Computed values

| formula | space group | case | theory | remark | result |
|---|---|---|---|---|---|
| amorphous hydrogenated silicon-rich nitride (SiN:H) with 13 atomic percent hydrogen (simulation cell Si$_{52}$N$_{56}$H$_{16}$) | - | one Ar atom, at one cell's lowest site, centred 2.57 Å from the nearest atom of the undisturbed glass, closest contact Ar to H 2.66 Å, at rest | r2SCAN+rVV10 | the glass is a bond-switching model | Bader atomic charge Q(Ar) -0.02 e; largest single-atom displacement of the glass network 0.10 angstrom; glass-network distortion energy ΔE$_{dist}$ 0.01 eV |
| single Ar atom inserted into amorphous Ta$_{36}$Si$_{14}$N$_{50}$ | - | in one cell, at the most stable site, with nearby atoms N 2.69, Ta 2.72, Ta 2.75, N 2.78, N 2.88, N 2.88, Ta 3.11, Ta 3.38 Å away | r2SCAN meta-GGA | a most stable site has a host atom moved to another place, and a lower one may have been missed; a learned potential made the glass | AIM charge of Ar -0.08 e; approximate partial atomic volume of argon 16.5 Å3; max. displacement u$_{max}$ of the host atoms (reached by N) 2.53 angstrom |
| a-Ta$_3$N$_5$ | - | one Ar atom, at one cell's lowest site, centred 2.61 Å from the nearest atom of the undisturbed glass, closest contact Ar to N 2.70 Å, at rest | r2SCAN+rVV10 | a learned potential made the glass; bonds of the glass change | Bader atomic charge Q(Ar) -0.04 e; largest single-atom displacement of the glass network 0.40 angstrom; glass-network distortion energy ΔE$_{dist}$ 0.27 eV |
| amorphous CaMgSi2O6 | - | one Ar atom, at one cell's lowest site, centred 2.59 Å from the nearest atom of the undisturbed glass, closest contact Ar to O 2.83 Å, at rest | r2SCAN+rVV10 | a learned potential made the glass | Bader atomic charge Q(Ar) -0.02 e; largest single-atom displacement of the glass network 0.25 angstrom; glass-network distortion energy ΔE$_{dist}$ 0.14 eV |
| a-La$_2$Si$_2$O$_7$ | - | one Ar atom, at one cell's bottleneck, in a ring of 4 La, 1 Si and 5 O atoms, centred 1.68 Å from the nearest atom of the undisturbed glass, closest contact Ar to O 2.60 Å, at the transition state | r2SCAN+rVV10 | a learned potential made the glass; bonds of the glass change; one of the path's saddles is unconfirmed, so the barrier may be too low | Bader atomic charge Q(Ar) -0.01 e; largest single-atom displacement of the glass network 1.58 angstrom; glass-network distortion energy ΔE$_{dist}$ 1.70 eV |
| single Ar atom inserted into amorphous Ta$_4$N$_5$ | - | in one cell, at the most stable site, with nearby atoms Ta 2.57, N 2.67, N 2.90, N 2.92, N 2.93, Ta 2.94, Ta 3.15, Ta 3.21, Ta 3.23 Å away | r2SCAN meta-GGA | a most stable site has a host atom moved to another place, and a lower one may have been missed; a learned potential made the glass | AIM charge of Ar -0.09 e; approximate partial atomic volume of argon 14.0 Å3; max. displacement u$_{max}$ of the host atoms (reached by Ta) 4.52 angstrom |
| hexagonal NTa | P$\bar{6}$2m, no. 189 | one Ar atom captured by the Ta monovacancy, the lowest of the inequivalent Ta sites, Ar next to 3 N and 1 Ta | r2SCAN meta-GGA | - | partial charge on argon from Bader analysis -0.16 e; Bader atomic volume of argon 15.6 Å3 |
| cubic AlSc | Pm$\bar{3}$m, no. 221 | Ar at an interstitial site, most stable site, Ar next to 2 Al and 4 Sc, host Al displaced off the lattice sites | r2SCAN meta-GGA | - | partial charge on argon from Bader analysis -0.59 e; Bader atomic volume of argon 17.3 Å3 |